r²SCAN predicts that a (100)-oriented surface of SnInAg2Ba (Imm2, #44) (d_slab = 9.4 Å) has a specific surface energy of 0.66 J/m2.
GGA-PBEsol gives a (111)-oriented surface of antifluorite K2Po (d_slab = 19.1 Å) a specific surface energy of 0.14 J/m2.
LAK gives the (010) surface of CrSi2 (Fddd) (9.5 Å film) (remark: doubtful: it includes the strain energy of another functional's geometry) a specific surface energy of 1.67 J/m2.
BEEF-vdW gives the (010) surface of Pt5NiGeSi2 (Amm2) (11.5 Å film) (remark: doubtful: it includes the strain energy of another functional's geometry) a specific surface energy of 1.39 J/m2.
LDA predicts that a (110)-oriented surface of GaCo2Ta (Fm-3m, #225) (d_slab = 8.3 Å) (remark: doubtful: it includes the strain energy of another functional's geometry) has a specific surface energy of 2.29 J/m2.
HSE gives a (010)-oriented surface of RuTiZr2N4 (P2_1/m, #11) (d_slab = 4.8 Å) (remark: doubtful: it includes the strain energy of another functional's geometry) a specific surface energy of 2.50 J/m2.
r2SCAN+SOC gives a (11-20)-oriented surface of PdPt (P-6m2, #187) (d_slab = 12.2 Å) (remark: doubtful: it includes the strain energy of another functional's geometry) a specific surface energy of 1.92 J/m2.
GGA-PBEsol predicts that a (11-20)-oriented surface of Hf4GeC2Bi (P-6m2, #187) (d_slab = 8.3 Å) has a specific surface energy of 2.02 J/m2.
optB88-vdW gives a (101)-oriented surface of PtIrZr4 (P4/mcc, #124) (d_slab = 4.2 Å) (remark: doubtful: it includes the strain energy of another functional's geometry) a specific surface energy of 1.97 J/m2.
GGA-PBEsol gives a (10-10)-oriented surface of In2AgSc3 (P-3m1, #164) (d_slab = 8.5 Å) a specific surface energy of 1.27 J/m2.
GGA-PBEsol gives a (001)-oriented surface of Ni4TiP2 (P4_2/mnm, #136) (d_slab = 5.3 Å) a specific surface energy of 2.26 J/m2.
TM gives a (010)-oriented surface of Bi2S2Se (Immm, #71) (d_slab = 8.3 Å) (remark: doubtful: it includes the strain energy of another functional's geometry) a specific surface energy of 0.32 J/m2.